Heusler Ni2TiAl
functional: rev-vdW-DF2
total magnetic moment per atom: 0.00 μB per atom

galena (PbS) (Fm-3m)
functional: r²SCAN-L
long-wavelength transverse optical (TO) phonon frequency: 40.4 1/cm
experiment: zone-centre TO phonon = 67 cm⁻¹ (NaCl type, 77 K)

YAG (YAG) (Ia-3d)
functional: DFT (r2SCAN)
remark: the highest polar mode's
long-wavelength transverse optical (TO) phonon frequency: 796 1/cm

C40 TaSi2 (P6422)
functional: vdW-DF-cx
lattice parameter along the a axis: 4.777 angstrom
unit-cell parameter c: 6.575 angstrom
experiment: a = 4.781 Å (hexagonal)